Calculated properties

DFT (r2SCAN) gives TlAgF6 (R-3, No. 148) a magnetic moment of 0.00 Bohr magnetons per atom.